Simulation summary

the reaction Ru(acac)2(CO)2* → Ru(acac)2(CO)* + CO* on Ru(0001) precovered with 23.9 B per nm², 1.59 nm² cell, acac: acetylacetonate / rev-vdW-DF2 (remark: the barrier may be too high, as the path starts above the reactants' lowest state; the saddle has no imaginary mode on a rigid slab; the surface itself rearranges; the search may have missed a lower arrangement of the layer) / TS Ru···C distance (bond cleavage) 2.84 Å / net atomic Bader charges summed over the adsorbate in the transition state -0.92 e / zero-point energy correction to the forward activation energy -0.03 eV
a-GaZnO (Ga:Zn = 1:5), Zn atom (bonded to 3 O; 3.49 Å from the defect) at an O vacancy holding one H (charge +1; as H on metal; the missing O was bonded to 4 Zn; nearest metals Zn at 1.8 Å, Zn at 1.9 Å, Zn at 2.6 Å, Zn at 2.7 Å and Zn at 3.1 Å) / r²SCAN (remark: such values missed their lab check; a learned potential made the glass) / ⁶⁷Zn quadrupolar coupling constant C_Q 52.6 MHz / EFG tensor asymmetry 0.20
α-quartz silica in P3_221, no. 154, zirconium replacing silicon complexed with a copper interstitial (Zr_Si–Cu_i), charge +2, spin 1/2, about C1 symmetry, nucleus: Si with 4 O at 1.59 to 1.66 Å, 2.82 Å from the atom with the most spin / r2SCAN on HSE06 geometries (remark: the isotropic part lacks core polarization) / ²⁹Si a_iso 4.15 MHz / ²⁹Si anisotropic HFCC A_aniso (A∥ = A_iso + 2A_aniso) -0.50 MHz
titanium-doped tetragonal-phase Hf0.25Zr0.75O2 (P42/nmc), doping level 6.25% of cation sites, fully relaxed Zr23Hf7Ti2O64 supercell, one special quasi-random structure / r2SCAN+rVV10 / CN_eff(O) 3.1 / average length of bonds to O 2.123 Å
hydroxylated monoclinic ZrO2(-111), with 4.5 bridging OH per nm², reaction O-AlMe(OiPr)* + H2O → O-Al(OH)(OiPr)* + CH4 (co-reactant's ligand exchange; following O-H* + AlMe2(OiPr) → O-AlMe(OiPr)* + CH4; the grafted Al is bonded to two O of the surface), cell area 1.33 nm² / r2SCAN+rVV10 (remark: charges from the smooth valence density) / Bader partial charge q of the Al reaction center in the transition state 2.46 e / Bader partial charge q of the C reaction center in the transition state -0.56 e / Bader partial charge q of the O reaction center in the transition state -1.40 e / Bader partial charge q of the H reaction center in the transition state 0.50 e
Ga(CH3CH)(C2H5)2 + CH4 abstraction channel of the gas-phase Ga(C2H5)3 + CH3 reaction / ωB97X-D3(BJ) / ΔS of reaction at 1 bar and 298 K 1.5 J/(mol K) / ZPE contribution to the enthalpy of reaction 6.3 kJ mol⁻¹
manganese-doped P6₃mc ZnO with 1.39% substitution on the zinc sublattice (5.9×10²⁰ dopant atoms/cm³), periodic charge-neutral doping, pristine r2SCAN lattice constants, SOC not included / r²SCAN (remark: not checked against measurements) / theoretical E − E_VBM of the second-lowest majority-spin impurity band in the gap, band average 0.84 eV / theoretical minimum energy of the second-lowest majority-spin defect band within the gap, measured from the valence-band edge 0.81 eV / theoretical upper edge of the second-lowest majority-spin in-gap impurity band relative to the VBM 0.86 eV / occupation of the second majority-spin in-gap impurity band counted up from the lowest 100 % / on-site Mn contribution to the second-lowest majority-channel impurity band in the forbidden gap 66 % / projected weight on the manganese dopant's neighbours of the second-lowest majority-spin impurity band in the band gap 22 %
the gas-phase protolysis BCl(CH3)2 + HCl → BCl2CH3 + CH4 / r2SCAN-D4//ωB97X-D3(BJ) / enthalpy change from reactants to products at 298 K -81.6 kJ mol⁻¹
Si0.5Ge0.5(100), with OH on each dimer's Si and H on its Ge, on alternate sides of the row, surface Si atom (bonded to Si and 2 Ge, and to C of the adsorbate; 1.5 Å below the adsorbate-free surface's top heavy atom) beside reacted AlMe3 (split into C2H7AlO (with OH from the slab, with no bond to the surface) and CH3 (on Si)), coverage 0.82 per nm² / PBEsol ΔSCF on r2SCAN+rVV10 geometries (remark: its lab check passed, but had no case like this; one random arrangement of the alloy; other products may be lower) / Si 2p3/2 BE (vs. E_vac of the adsorbate-free surface, one-point calibration to experiment) 104.00 eV / Si 2p3/2 chemical shift referenced to the substrate's own Si 2p3/2 line 0.24 eV
HfZrO4 in Pc, Sr on Hf's site next to Sr on Hf's site, polar orthorhombic phase, Hf and Zr in alternate (001) planes, charge -1, spin 1/2, about C1 symmetry, nucleus: Zr with 7 O at 2.03 to 2.38 Å, 2.11 Å from the atom with the most spin / r2SCAN on HSE06 geometries (remark: this charge is never the stable one; the isotropic part lacks core polarization; in a test radical the isotropic part was over 25% off the all-electron value) / ⁹¹Zr anisotropic hyperfine coupling constant b (A∥ = a + 2b) 0.69 MHz
alpha-alumina, tantalum replacing aluminum (Ta_Al), charge -1, spin 3/2, about C3 symmetry, nucleus: Ta with 6 O at 2.11 to 2.16 Å, part of the defect and with the most spin / HSE (remark: transition-metal guests' couplings missed their lab check; the orbital term is left out, and may be large; the isotropic part lacks core polarization; in a test radical the isotropic part was over 25% off the all-electron value) / A_dip(¹⁸¹Ta) (A∥ = A_iso + 2A_dip) -0.34 MHz
diamond cubic silicon in Fd-3m, no. 227, substitutional gallium impurity complexed with a substitutional sulfur impurity (Ga_Si–S_Si), net spin moment: 0 μB for charge +1, 1 μB for charge 0 / HISS (remark: from an extrapolated curve; such barriers missed their lab check, and real ones can be far lower) / classical barrier for electron capture at charge state +1 (configuration-coordinate diagram) 0.12 eV
a single In adatom at a B step (with a triangular microfacet) of Zn(0001) / GGA-PBEsol (remark: the same calculation in r2SCAN+rVV10 missed its lab check on metal adatoms) / adatom binding energy at the foot of the step, relative to the free atom (negative if bound) -2.703 eV
a-GaZnO (Ga:Zn = 5:1), Ga atom (bonded to 4 O; 3.08 Å from the defect) at an O vacancy (charge 0; the missing O was bonded to 3 Ga; nearest metals Ga at 1.2 Å, Ga at 1.7 Å, Ga at 2.6 Å, Ga at 3.1 Å and Ga at 3.1 Å) / HSE06 on r2SCAN geometries (remark: such values missed their lab check; a learned potential made the glass; includes a lasting rearrangement of the glass) / nuclear quadrupole coupling constant C_Q of ⁷¹Ga -13.5 MHz
rutile TiO2 in P42/mnm, Ir on Ti's site, charge +2, spin 3/2, about D2h symmetry, nucleus: Ti with 6 O at 1.86 to 2.06 Å, 3.06 Å from the atom with the most spin, mean of 2 alike / DD-PBE0 on HSE06 geometries / ∫(ρ↑ − ρ↓) dV over the atom's Voronoi cell 0.003 electrons
MoO2Cl2* → MoO2Cl* + Cl* on Mo(321) precovered with 7.2 Cl/nm², supercell area of 1.11 nm² / optB88-vdW//rev-vdW-DF2 (remark: the same calculation in rev-vdW-DF2 missed its lab check on clean surfaces' barriers; the layer rearranges into a higher form than its reference, and a lower one may exist; the saddle is mainly another motion than the bond's breaking) / activation energy from the adsorbed reactant 0.46 eV / transition-state energy relative to the gas-phase reactant -2.70 eV